First-principles data

HSE06 ΔSCF on r²SCAN+rVV10 geometries predicts that a surface Hf atom (bonded to 6 O, and to O of the adsorbate; 1.3 Å below the adsorbate-free surface's top heavy atom; one of 2 alike) beside intact adsorbed hexafluoroacetylacetone (enol) on bare monoclinic-phase HfO₂ (-111) substrate (0.76 nm⁻² coverage) (remark: its lab check passed, but had no case like this; at best metastable, as a reacted form is lower; less sure for a transition metal in a compound) has a Hf 4f7/2 chemical shift referenced to the substrate's own Hf 4f7/2 line of -0.05 eV.